zincblende zinc sulfide, S-site Cl paired with a S-site vacancy (Cl_{S}–V_{S}), q = +1 / r2SCAN (remark: such values missed their lab check, which had only other elements) / initial-state shift in Zn 2p core-electron binding energy (ΔCEBE) from its perfect-crystal value, for a single atom 1.2 Å from the defect center: 0.73 eV / initial-state contribution to the Zn 2p XPS binding-energy shift from the pristine crystal, averaged over 2 atoms 2.7 Å from the defect centre: 0.56 eV / initial-state contribution to the S 2p XPS binding-energy shift from the pristine crystal, averaged over 2 atoms 3.1 Å from the defect centre: 0.31 eV / initial-state contribution to the Zn 2p XPS binding-energy shift from the pristine crystal, averaged over 2 atoms 3.2 Å from the defect centre: 0.55 eV / initial-state contribution to the S 2p XPS binding-energy shift from the pristine crystal, averaged over 2 atoms 3.2 Å from the defect centre: 0.40 eV / initial-state contribution to the S 2p XPS binding-energy shift from the pristine crystal, averaged over 2 atoms 4.2 Å from the defect centre: 0.30 eV